When InGa2P3 [I-4m2, No. 119] (-3.6% [100] uniaxial strain) is calculated with rVV10, the CBM effective mass is 0.09 mₑ. When BaPbZr2O6 [Pmm2, No. 25] ((100)-plane biaxial strain: +3%, cell clamped out of plane) is calculated with PBE (remark: doubtful), the CBM effective mass is 0.74 mₑ. When YAlBN3 [Cmcm, No. 63] is calculated with rev-vdW-DF2, the CBM effective mass is 0.47 mₑ. We ran PBE on BaCaTi2O6 [P4/mmm] and found that its CBM effective mass is 0.60 mₑ. When Cd3Ga2SnO8 [Cm, No. 8] (-1% (100) biaxial strain) is calculated with PBE+D3(BJ), the CBM effective mass is 0.13 mₑ. When NaBiZrTiO6 [Cm, No. 8] is calculated with PBE (remark: doubtful), the CBM effective mass is 2.45 mₑ. We ran PBE on ordered Sn0.5Ge2.5N4 [F-43m, No. 216] (-1.6% [001] uniaxial strain) and found that its CBM effective mass is 0.15 mₑ. We ran LDA on Cd2Zn6S6TeSe [Pm, No. 6] and found that its CBM effective mass is 0.12 mₑ. When ZrGeO4 (zirconium orthogermanate) [Cmmm, No. 65] is calculated with TASK, the CBM effective mass is 0.42 mₑ. When Sr2ZrTiO6 [Amm2, No. 38] (at 6 gigapascals) is calculated with PBEsol (remark: doubtful), the CBM effective mass is 1.69 mₑ. When β-niobyl phosphate [Pnma, No. 62] is calculated with PBEsol, the CBM effective mass is 0.81 mₑ. We ran PBEsol on SrAl2ZrO6 [R32] (remark: doubtful) and found that its CBM effective mass is 1.76 mₑ. When PbSi5N8 [R-3m, No. 166] is calculated with PBEsol, the CBM effective mass is 0.29 mₑ. When NaLiNb2O6 [R3, No. 146] (-1.5% [0001] uniaxial strain) is calculated with LDA (remark: doubtful), the CBM effective mass is 1.38 mₑ. We ran PBE+D3(BJ) on Ge2SiN4 [Pm, No. 6] and found that its CBM effective mass is 0.35 mₑ. We ran r2SCAN on Cd6ZnSeTe6 [Cm, No. 8] and found that its CBM effective mass is 0.09 mₑ. When MgHf2O5 [Cmcm] (+2.25% uniaxial strain along [001], other dimensions held) is calculated with PBE, the CBM effective mass is 0.47 mₑ. When Janus SnSSe [P3m1] (+1% biaxial strain in the (0001) plane, other dimensions held) is calculated with PBEsol+D3(BJ), the CBM effective mass is 0.27 mₑ. When a two-dimensional crystal of MoTe2 (molybdenum(IV) telluride) is calculated with PBE (remark: doubtful), the CBM effective mass is 0.59 mₑ. When ordered Sn0.5Ge0.5S [Pmn21, No. 31] (applied [001]–[100] shear of +5.4%) is calculated with GLLB-SC (remark: doubtful: the k-points may have missed a band edge, or a crossing of bands), the CBM effective mass is 0.28 mₑ. When CsBa2PI2 [P-6m2, No. 187] (applied [0001]–[11-20] shear of +1.12%) is calculated with optB86b-vdW, the CBM effective mass is 0.40 mₑ. When B2O3 (diboron trioxide) [R-3c, No. 167] is calculated with r²SCAN+rVV10, the CBM effective mass is 0.68 mₑ. We ran mBJ on ordered Cd0.5Zn0.5Te [P3m1, No. 156] and found that its CBM effective mass is 0.16 mₑ. We ran PBE+D3(BJ) on Na2In2O3Se [Imm2, No. 44] (remark: doubtful: the gap is so narrow that the bands may be inverted) and found that its CBM effective mass is 0.10 mₑ.